First-principles data

Formula & Space group & System & Functional & Result \\
\hline
trigonal Au$_{2}$ScYGe$_{2}$ & #156 & +1.6% biaxial strain in the (0001) plane & MS-B86bl & volume 20.0 Å³/atom \\
monoclinic Ca$_{2}$SiF$_{8}$ & #12 & - & SevenNet-0 (machine-learned potential) & lowest optical phonon at the zone centre (negative if imaginary) 96.68 cm⁻¹ \\